Computed values

Boltzmann equation in PBEsol gives LiCu2VSe4 in P-42m an average phonon thermal conductivity at 300 K from Boltzmann transport with the PBEsol functional of 5.68 W/m-K.

DFT (r2SCAN) gives hexagonal SrAl2P2 in P6_3/mmc, hexagonal a magnetic moment of 0.00 Bohr magnetons per atom.

r2SCAN+rVV10 predicts that trigonal RbLiMg2Te3 in P3m1, trigonal has a magnetic moment of 0.00 Bohr magnetons per atom.

the Bethe-Salpeter equation (on r2SCAN's bands) predicts that trigonal Mg3CdTa2O9 in P3c1, trigonal (gap: G0W0) has a Bethe-Salpeter binding energy E_b of the first singlet exciton of 1.000 eV, an energy of the first bright exciton relative to the lowest singlet exciton of 279 meV, an offset above S_1 of the lowest singlet exciton that is not optically dark of 47 meV, a first bright exciton's total oscillator strength of 0.12 per nm³, a first bright exciton's oscillator strength in its most strongly absorbed polarisation of 0.2 per nm³ and an exciton singlet–triplet splitting of 146.3 meV.

r2SCAN+rVV10 predicts that KAgV2O6 in C2/c has a volume per atom of 14.7 A^3/atom.

hybrid DFT (HSE06) predicts that monoclinic Li2Hg2GeTe5 in C2, monoclinic has a calculated min. direct gap of 1.39 eV, a crystal density of 5.81 g/cm3 and a decomposition energy ΔE_d (compound minus competing phases) of 6 meV atom⁻¹.

DFT (r2SCAN) gives monoclinic Tc4Pt2H in Cm, monoclinic a volume per atom of 12.7 A^3/atom.

r2SCAN+rVV10 gives tetragonal NaLaRhH6 in P4_2/mmc, tetragonal a current spin polarization P (majority minus minority) of 0.0 %, a Fermi velocity (RMS average) of 6.48 10⁵ m/s, a minimum plasma frequency over all directions of 0.86 eV, a ρλ product of 94.8 10⁻¹⁶ Ω m², a best-axis resistivity scaling figure of merit ρ_0 × λ of 42.0 10⁻¹⁶ Ω m² and a ρλ along the worst axis of 254.4 10⁻¹⁶ Ω m².